Computed values

DD-PBE0 on HSE06 geometries predicts that the v_In-v_P associate in indium phosphide (InP) (charge -1, spin 1/2, about C3v symmetry, nucleus: P with 4 In at 2.53 to 2.58 Å, 2.53 Å from the atom with the most spin, mean of 3 alike) (remark: this charge is never the stable one) has a spin density integrated over the atom's Voronoi cell of 0.034 electrons.
ωB97M-V//r2SCAN+rVV10 gives (ethylcyclopentadienyl)(pyrrolyl)ruthenium adsorbed on a-Si₃N₄ with 4.3 NH₂/nm² and 4.3 NH/nm² (cell footprint 1.16 nm²) (remark: not checked against measurements; one patch of a glass that a learned potential made; the slab has a lower form) a molecular adsorption energy (negative if bound) of -1.06 eV.
harmonic transition-state theory on RPBE//rev-vdW-DF2 gives the reaction Co(CH2CHCH2)(CO)* → Co(CH2CHCH2)* + CO* on Co/Si-terminated CoSi(100) a log10 k_f(200 °C) in s⁻¹ of 10.7, a log10 k_f(300 °C) in s⁻¹ of 11.2, a log10 k_f(400 °C) in s⁻¹ of 11.6 and a log10 of the reverse rate constant in s⁻¹ at 300 °C, per site at unit coverages of 8.1.
HISS gives an undercoordinated C atom with three Si neighbours near the interface of 4H-SiC/SiO₂ on the polar faces of the 4H-SiC (0.8 Å into the 4H-SiC from interface 2, the C face, (000-1), of 4H-SiC against SiO2, total charge 0, reaction: C-H → bare C + H on a nearby anion) (remark: one path at one site in one model; the same calculation in HSE06 missed its lab check) a ΔE‡ (forward) of 2.92 eV, a backward barrier of 0.22 eV and a reaction energy (negative = exothermic) of 2.70 eV.